When an In atom (bonded to 6 O; 3.83 Å from the defect) at interstitial H (charge -1; as a hydroxyl; nearest metals Ga at 2.3 Å, Ga at 2.3 Å, Ga at 2.7 Å, In at 2.8 Å and In at 2.9 Å) in amorphous In-Ga-Zn oxide (In:Ga:Zn = 2:3:1) is calculated with r2SCAN meta-GGA (remark: not checked against measurements; a learned potential made the glass; metals trap two of the electrons, and in HSE06 such forms are almost never as stable as charge +1; without the cell's charged background, about 0.2 eV higher per unit of positive charge; with the core hole its sign may differ), the initial-state In 1s core-level binding energy shift relative to the In average in the defect-free film is 0.44 eV and the change in the atom's initial-state In 1s binding energy on introducing the defect is -0.05 eV.
When an In atom (bonded to 6 O; 3.98 Å from the defect) at an O vacancy holding one H (charge +1; as H on metal; the missing O was bonded to 4 In; nearest metals In at 2.1 Å, In at 2.1 Å, In at 2.4 Å, In at 2.5 Å and Ga at 3.4 Å) in amorphous indium gallium oxide with an atomic In:Ga ratio of 2:1 is calculated with r2SCAN meta-GGA (remark: not checked against measurements; a learned potential made the glass; without the cell's charged background, about 0.2 eV higher per unit of positive charge; with the core hole its sign may differ), the initial-state In 1s core-level binding energy shift relative to the In average in the defect-free film is -0.13 eV and the change in the atom's initial-state In 1s binding energy on introducing the defect is 0.15 eV.
We ran r2SCAN meta-GGA on an In atom (bonded to 6 O; 3.73 Å from the defect) at an O vacancy holding two H (charge 0; as two H on metals; the missing O was bonded to 3 In; nearest metals In at 2.2 Å, In at 2.3 Å, In at 2.4 Å, In at 3.2 Å and In at 3.2 Å) in In2O3 in the amorphous phase (remark: not checked against measurements; a learned potential made the glass; with the core hole its sign may differ) and found that its initial-state In 1s core-level binding energy shift relative to the In average in the defect-free film is 0.10 eV and its change in the atom's initial-state In 1s binding energy on introducing the defect is -0.04 eV.
When an In atom (with a share of the trapped electrons; neighbours O at 2.10, 2.15 and 2.17 Å; nearest metal In at 2.78 Å; 1.88 Å from the defect) at an O vacancy holding one H (charge -1; as H on metal; the missing O was bonded to 3 In; nearest metals In at 1.7 Å, In at 1.9 Å, In at 2.2 Å, In at 3.3 Å and In at 3.7 Å) in amorphous indium zinc oxide with an atomic In:Zn ratio of 2:1 is calculated with r2SCAN meta-GGA (remark: not checked against measurements; a learned potential made the glass; it may ionize in a larger cell; metals trap two of the electrons, and in HSE06 such forms are almost never as stable as charge +1; without the cell's charged background, about 0.2 eV higher per unit of positive charge; with the core hole its sign may differ), the initial-state In 1s core-level binding energy shift relative to the In average in the defect-free film is 0.40 eV and the change in the atom's initial-state In 1s binding energy on introducing the defect is 0.15 eV.
We ran r2SCAN meta-GGA on an In atom (bonded to 5 O; 2.77 Å from the defect) at interstitial H (charge +1; as a hydroxyl; nearest metals In at 2.5 Å, In at 2.7 Å, In at 2.8 Å, Zn at 2.9 Å and Zn at 3.1 Å) in amorphous phase of In-Ga-Zn-O with 2:1:3 cation stoichiometry (remark: not checked against measurements; a learned potential made the glass; without the cell's charged background, about 0.2 eV higher per unit of positive charge; with the core hole its sign may differ) and found that its initial-state In 1s core-level binding energy shift relative to the In average in the defect-free film is 0.54 eV and its change in the atom's initial-state In 1s binding energy on introducing the defect is 0.30 eV.